Calculations on GaLuB2O5N (P1) (near pair) with vdW-DF-C09 (remark: doubtful) yield a cell spin magnetic moment of 0.304 μ_B and a largest local spin magnetic moment μ_spin of 0.129 μ_B.
With N12, we obtain for Cs2PtF4Cl2 (I4/mmm) a hole effective mass (harmonic mean over directions) of 2.995 m0.
Calculations on Rh substituting for Fe (site 1 of 2) in 6H-BaFeO3 (P63/mmc) (1 in 6) with r2SCAN+rVV10 yield an electronic DOS in a window of about ±0.4 eV centered on the Fermi energy of 0.261 states/eV per atom, a spin polarization ratio near the Fermi energy of -25.31 %, a cell spin magnetic moment of 19.02 μ_B and a largest local spin magnetic moment μ_spin of 3.801 μ_B.
Calculations on Zr7Hf2 (10-10) (P-62m) (film thickness 7.5 Å) with r2SCAN+SOC yield an electronic DOS in a window of about ±0.2 eV centered on the Fermi energy of 1.536 states/eV per atom.
With DSH, we obtain for Nb2Mg3O7F (P1) (near pair) a calculated widest band gap in the vicinity of the Fermi level of 3.333 eV, a calculated gap between the highest occupied and lowest unoccupied levels of 3.253 eV, a cell spin magnetic moment of 2 μ_B and a largest local spin magnetic moment μ_spin of 0.474 μ_B.
Calculations on the (11-20) surface of Rb2KRhCl6 (P-3m1) (10.5 Å film) with r²SCAN yield a conduction band minimum below the vacuum level of 4.19 eV.
Calculations on CoPt3Ni2Al5Cd (C2/m) (close pair) with GGA-PBEsol (remark: not the ground state) yield an electronic DOS in a window of about ±0.4 eV centered on the Fermi energy of 0.444 states/eV per atom, a spin polarization ratio near the Fermi energy of -7.79 %, a cell spin magnetic moment of 1.876 μ_B, a largest local spin magnetic moment μ_spin of 0.868 μ_B and a pair interaction energy (negative = attractive) of -0.154 eV.
With r²SCAN, we obtain for Al5Co4Ir (110) (P4/mmm) (film thickness 6.1 Å) an average nearest-neighbour interatomic distance of 2.437 Å, a film thickness t from the outermost nuclear positions of 4.294 Å and a smallest interatomic separation of 2.377 Å.
Calculations on a neutral Si monovacancy (VSi) (site 1 of 2) in Ge3Si2 (I-4m2) (supercell of 30 atoms) with GGA-PBEsol yield a calculated gap between the highest occupied and lowest unoccupied levels of 0.000 eV.
Calculations on KRb4I5 (I4/mmm) with GGA-PBEsol yield a m_e* of 0.32 m0.
Calculations on a neutral Nb monovacancy (VNb) in RuNb3 (Pm-3n) (supercell of 32 atoms) with HSE yield an electronic DOS in a window of about ±0.4 eV centered on the Fermi energy of 0.608 states/eV per atom.
Calculations on Bi4In2Ba3 (010) (C2/m) (film thickness 4.9 Å) with HSE yield a calculated E_gap of 0.26 eV.
Calculations on PdMoHf2 (110) (Fm-3m) (film thickness 4.6 Å) with HSE (remark: doubtful: it includes the strain energy of another functional's geometry) yield a surface energy σ of 2.05 J/m2.
Calculations on AlZnLa (110) (C2/m) (film thickness 15.8 Å) with r²SCAN yield a workfunction of 3.12 eV.
Calculations on a Hf-on-Pd substitution (HfPd) in B2 AlPd (sublattice concentration 1/16) with r2SCAN+SOC yield an electronic DOS in a window of about ±0.4 eV centered on the Fermi energy of 0.402 states/eV per atom.
With HSEsol, we obtain for a neutral Pt monovacancy (VPt) in NiPt3Co2 (P-3) (supercell of 36 atoms) (remark: doubtful: the cells may be in different spin or electronic states, so their differences needn't come from the stated change) an electronic DOS in a window of about ±0.4 eV centered on the Fermi energy of 0.291 states/eV per atom, a spin polarization ratio near the Fermi energy of -3.33 %, a cell spin magnetic moment of 38.3 μ_B and a largest local spin magnetic moment μ_spin of 2.417 μ_B.
Calculations on TaMo2TiSe8 (Pmm2) with HSE12s yield an electronic DOS in a window of about ±0.4 eV centered on the Fermi energy of 0.393 states/eV per atom.
Calculations on L21 Fe2MnGe (110) (film thickness 4.0 Å) with HSE (remark: doubtful: it includes the strain energy of another functional's geometry) yield a surface energy σ of 0.12 J/m2.
Calculations on Pd3Mo (11-20) (R-3m) (film thickness 4.1 Å) with GGA-PBEsol yield a workfunction of 4.72 eV.
With HSE, we obtain for an Au-on-Ir substitution (AuIr) (next to 10 Ir and 2 Ti) in Ir7Ti (Fm-3m) (sublattice concentration 1/28) an energy of substitution of 1.44 eV.
With r²SCAN, we obtain for a Cd-on-Nb substitution (CdNb) in D022 Al3Nb (doped with 6.25% cadmium) a cell parameter a of 3.855 Å, a unit-cell edge length c of 8.548 Å, an average distance from the impurity site to the 12 nearest atoms of 2.885 Å and a lattice volume change on a per-atom basis of 0.762 %.
Calculations on Ir substituting for As in CaIn2As2O7 (R32) (1 in 6) with DFT-LDA (remark: doubtful: it includes the strain energy of another functional's geometry) yield an energy of substitution of 4.12 eV.
Calculations on the (11-20) surface of Cr2GaC (R-3m) (8.5 Å film) with DFT-LDA yield a workfunction of 4.31 eV.
Calculations on a Cu-on-Ni substitution (CuNi) in Al9Ni2Sr (P6/mmm) (sublattice concentration 1/12) with BEEF-vdW yield an electronic DOS in a window of about ±0.4 eV centered on the Fermi energy of 0.361 states/eV per atom.